{"compound": "amorphous In-Ga-O with In:Ga = 1:1", "system": "O atom (bonded to 3 In and 1 Ga; 3.70 Å from the defect) at interstitial H (charge +1; as a hydroxyl; nearest metals Ga at 2.4 Å, Ga at 2.5 Å, In at 2.5 Å, In at 2.6 Å and Ga at 3.1 Å)", "method": "LAK on r2SCAN geometries", "remark": "such values missed their lab check; a learned potential made the glass", "quadrupole coupling C_Q of ¹⁷O [MHz]": 1.90}
{"compound": "amorphous InGaZnO4 with a low mass density of 4.75 g cm⁻³", "system": "O atom (bonded to 1 In and 2 Ga; 3.86 Å from the defect) at interstitial H (charge -1; as a hydroxyl; nearest metals Ga at 2.4 Å, In at 2.5 Å, Zn at 2.7 Å, In at 2.9 Å and In at 3.0 Å)", "method": "LAK on r2SCAN geometries", "remark": "such values missed their lab check; a learned potential made the glass; metals trap two of the electrons, and in HSE06 such forms are almost never as stable as charge +1; the sign means little, as η is near 1", "quadrupole coupling C_Q of ¹⁷O [MHz]": 4.83}
{"compound": "amorphous phase of In-Ga-Zn-O with 1:1:2 cation stoichiometry", "system": "O atom (bonded to 1 In, 1 Ga and 1 Zn; 2.99 Å from the defect) at an O vacancy (charge +2; the missing O was bonded to 1 In and 2 Ga; nearest metals In at 2.2 Å, Ga at 3.0 Å, Ga at 3.0 Å, Zn at 3.1 Å and Ga at 3.4 Å)", "method": "LAK on r2SCAN geometries", "remark": "such values missed their lab check; a learned potential made the glass", "quadrupole coupling C_Q of ¹⁷O [MHz]": 5.83}
{"compound": "amorphous phase of In-Ga-Zn-O with 3:1:1 cation stoichiometry", "system": "O atom (bonded to 3 In and 1 Ga; 3.35 Å from the defect) at an O vacancy (charge 0; the missing O was bonded to 2 In and 1 Zn; nearest metals In at 1.7 Å, Zn at 1.8 Å, In at 1.9 Å, In at 3.3 Å and Zn at 3.3 Å)", "method": "LAK on r2SCAN geometries", "remark": "such values missed their lab check; a learned potential made the glass; it may ionize in a larger cell; includes a lasting rearrangement of the glass; the sign means little, as η is near 1", "quadrupole coupling C_Q of ¹⁷O [MHz]": -0.72}
{"compound": "amorphous phase of In-Ga-Zn-O with 5:1:6 cation stoichiometry", "system": "O atom (bonded to 1 In and 3 Zn; 2.55 Å from the defect) at an O vacancy holding two H (charge +2; as one H on metal and a hydroxyl; the missing O was bonded to 1 In and 3 Zn; nearest metals Zn at 1.8 Å, In at 2.0 Å, Zn at 2.4 Å, Zn at 2.4 Å and In at 3.6 Å)", "method": "HSE06 on r2SCAN geometries", "remark": "such values missed their lab check; a learned potential made the glass; includes a lasting rearrangement of the glass", "quadrupole coupling C_Q of ¹⁷O [MHz]": 3.88}
{"compound": "amorphous In-Zn oxide (In:Zn = 1:1)", "system": "O atom (bonded to 4 Zn; 3.76 Å from the defect) at interstitial H (charge -1; as a hydroxyl; nearest metals Zn at 2.5 Å, In at 2.6 Å, In at 2.7 Å, Zn at 2.8 Å and In at 2.8 Å)", "method": "HSE06 on r2SCAN geometries", "remark": "such values missed their lab check; a learned potential made the glass; it may ionize in a larger cell; metals trap two of the electrons, and in HSE06 such forms are almost never as stable as charge +1; includes a lasting rearrangement of the glass", "quadrupole coupling C_Q of ¹⁷O [MHz]": -0.78}
{"compound": "amorphous phase of In-Ga-Zn-O with 2:3:1 cation stoichiometry", "system": "O atom (bonded to 1 In and 2 Ga at 1.82 to 2.25 Å), no defects, quench #2", "method": "r2SCAN", "remark": "such values missed their lab check; a learned potential made the glass", "quadrupole coupling C_Q of ¹⁷O [MHz]": 6.28, "field-gradient asymmetry η": 0.07}
{"compound": "amorphous In-Zn-O with In:Zn = 1:3", "system": "O atom (bonded to 2 In and 2 Zn at 1.98 to 2.25 Å), no defects, quench #1", "method": "r2SCAN with semicore states", "remark": "such values missed their lab check; a learned potential made the glass", "quadrupole coupling C_Q of ¹⁷O [MHz]": 1.77}